First-principles data

formula & system & method & remark & segregation energy relative to the same defect in bulk Si (negative = favorable) [eV] \\
\hline
diffusion of the Ge interstitial or interstitialcy along the Σ13 (510)[001] symmetric tilt grain boundary in diamond-cubic Si & charge 0 & HSE06 & not checked against measurements & -1.88 \\